{"compound": "AlGaAsSb", "space_group": "R3m, #160", "system": "biaxially strained by -1% in the (0001) plane", "method": "optB88-vdW", "energy relative to the unstrained cell [meV/atom]": 1.976, "mean in-plane stress, positive in tension [GPa]": -1.156}
{"compound": "B2NP", "space_group": "P3m1, #156", "system": "biaxially strained by +2% in the (10-10) plane", "method": "LDA", "energy relative to the unstrained cell [meV/atom]": 12.36, "mean in-plane stress, positive in tension [GPa]": 11.56}
{"compound": "zinc-blende boron monophosphide", "system": "biaxially strained by -3% in the (110) plane", "method": "TM", "energy relative to the unstrained cell [meV/atom]": 30.52, "mean in-plane stress, positive in tension [GPa]": -14.69}
{"compound": "GeSi3", "space_group": "P-4m2", "system": "-1.5% biaxial strain in the (001) plane", "method": "GFN1-xTB (tight binding)", "energy relative to the unstrained cell [meV/atom]": 4.093, "mean in-plane stress, positive in tension [GPa]": -1.951}
{"compound": "GaAuTe2", "space_group": "P1, #1", "system": "biaxially strained by -0.5% in the (001) plane", "method": "rVV10", "energy relative to the unstrained cell [meV/atom]": 0.306, "mean in-plane stress, positive in tension [GPa]": -0.323}
{"compound": "AuFe4Zr", "space_group": "F-43m, #216", "system": "biaxially strained by -0.5% in the (001) plane", "method": "EAM (force field)", "energy relative to the unstrained cell [meV/atom]": 0.634, "mean in-plane stress, positive in tension [GPa]": -1.516}
{"compound": "W2TiSiC4", "space_group": "P3m1", "system": "+2% biaxial strain in the (0001) plane, other dimensions held", "method": "PET-MAD-S 1.6 (machine-learned potential)", "energy relative to the unstrained cell [meV/atom]": 11.79, "mean in-plane stress, positive in tension [GPa]": 7.485}
{"compound": "AlInN2", "space_group": "P3m1, #156", "system": "biaxially strained by +1% in the (11-20) plane", "method": "PET-MAD-S 1.6 (machine-learned potential)", "energy relative to the unstrained cell [meV/atom]": 2.762, "mean in-plane stress, positive in tension [GPa]": 3.376}
{"compound": "GaIn3Sc3N7", "space_group": "R3m, #160", "system": "biaxially strained by -0.5% in the (0001) plane", "method": "PET-OMat-S (machine-learned potential)", "energy relative to the unstrained cell [meV/atom]": 0.791, "mean in-plane stress, positive in tension [GPa]": -2.137}
{"compound": "Ga4InP5", "space_group": "R3m, #160", "system": "uniaxial [0001] strain of +1%", "method": "SG4", "energy relative to the unstrained cell [meV/atom]": 0.897, "uniaxial stress, positive in tension [GPa]": 1.470}
{"compound": "CdZn3S4", "space_group": "Amm2", "system": "-0.8% biaxial strain in the (001) plane", "method": "LDA", "energy relative to the unstrained cell [meV/atom]": 0.775, "mean in-plane stress, positive in tension [GPa]": -0.683}
{"compound": "Cu2Sb-type manganese aluminum germanide", "system": "uniaxial [001] strain of -1%", "method": "SevenNet-0 (machine-learned potential)", "energy relative to the unstrained cell [meV/atom]": 0.569, "uniaxial stress, positive in tension [GPa]": -1.193}
{"compound": "Pb5S4Te", "space_group": "R-3m, #166", "system": "biaxially strained by -2% in the (11-20) plane", "method": "PBEsol", "energy relative to the unstrained cell [meV/atom]": 7.381, "mean in-plane stress, positive in tension [GPa]": -2.249}
{"compound": "AlGa5N6", "space_group": "Cmmm, #65", "system": "biaxially strained by -1% in the (001) plane", "method": "GFN1-xTB (tight binding)", "energy relative to the unstrained cell [meV/atom]": 1.756, "mean in-plane stress, positive in tension [GPa]": -2.590}
{"compound": "AlY3N", "space_group": "Pm-3m, #221", "system": "(111) in-plane biaxial strain of +1.6%, no out-of-plane cell relaxation", "method": "PET-OMAD-S (machine-learned potential)", "energy relative to the unstrained cell [meV/atom]": 7.214, "mean in-plane stress, positive in tension [GPa]": 3.310}
{"compound": "stannite SnHgCu2S4", "system": "biaxially strained by +0.75% in the (001) plane", "method": "MACE-MPA-0 (machine-learned potential)", "energy relative to the unstrained cell [meV/atom]": 0.429, "mean in-plane stress, positive in tension [GPa]": 0.420}
{"compound": "AlInPAs", "space_group": "R3m, #160", "system": "biaxially strained by +2% in the (0001) plane", "method": "PBEsol+D3(BJ)", "energy relative to the unstrained cell [meV/atom]": 8.766, "mean in-plane stress, positive in tension [GPa]": 2.928}
{"compound": "Cu2CdSnS2Se2", "space_group": "C2", "system": "+0.75% biaxial strain in the (001) plane", "method": "LDA", "energy relative to the unstrained cell [meV/atom]": 0.629, "mean in-plane stress, positive in tension [GPa]": 0.651}
{"compound": "HgZnO2", "space_group": "C2/c, #15", "system": "biaxially strained by -3% in the (001) plane", "method": "r2SCAN", "energy relative to the unstrained cell [meV/atom]": 8.979, "mean in-plane stress, positive in tension [GPa]": -3.461}
{"compound": "In2CuAgTe4", "space_group": "I-42m, #121", "system": "biaxially strained by +2% in the (001) plane", "method": "N12", "energy relative to the unstrained cell [meV/atom]": 3.530, "mean in-plane stress, positive in tension [GPa]": 0.928}
{"compound": "zirconium disulphide (ZrS2)", "space_group": "R-3m, #166", "system": "biaxially strained by +1.5% in the (0001) plane", "method": "vdW-DF2", "energy relative to the unstrained cell [meV/atom]": 4.856, "mean in-plane stress, positive in tension [GPa]": 2.017}
{"compound": "SrPt5", "space_group": "P6/mmm", "system": "+2.4% biaxial strain in the (10-10) plane, other dimensions held", "method": "CHGNet 0.3.0 (machine-learned potential)", "energy relative to the unstrained cell [meV/atom]": 22.20, "mean in-plane stress, positive in tension [GPa]": 7.518}
{"compound": "Ba4PI4Br", "space_group": "C2/m, #12", "system": "biaxially strained by +1.6% in the (100) plane", "method": "r2SCAN", "energy relative to the unstrained cell [meV/atom]": 2.756, "mean in-plane stress, positive in tension [GPa]": 0.569}
{"compound": "Pb5Sn3Rh4", "space_group": "P-43m, #215", "system": "uniaxial [110] strain of -1.2%", "method": "r2SCAN", "energy relative to the unstrained cell [meV/atom]": 0.297, "uniaxial stress, positive in tension [GPa]": -0.399}